Calculated properties

PBEsol gives TaWAs4 [Cmmm] a DOS near EF (about ±0.2 eV) of 0.466 states/eV per atom.